- clean Ir(111), surface Ir atom (bonded to 9 Ir, and to Cl and W of the adsorbate; 0.2 Å above the adsorbate-free surface's top heavy atom; one of 2 alike) beside reacted WCl6 (split into Cl5W (on Ir) and Cl (on Ir)), coverage 0.98 per nm²: PBEsol ΔSCF on r²SCAN+rVV10 geometries (remark: its lab check passed, but had no case like this; other products may be lower) Ir 4f7/2 binding energy (referenced to the Fermi level, calibrated to one measured line) 60.61 eV, ΔBE(Ir 4f7/2) vs. the substrate peak -0.19 eV